{"formula": "rock-salt SnP", "sg": "Fm-3m", "xc": "MACE-MPA-0 (machine-learned potential)", "remark": "without LO-TO splitting", "maximum zone-center phonon frequency (no LO-TO splitting) [1/cm]": 118}